Calculated properties

trigonal tellurium, Siᵢ defect by r2SCAN+rVV10 (remark: this charge state isn't settled) → shortest Si–Te bond length, q = +4 2.51 angstrom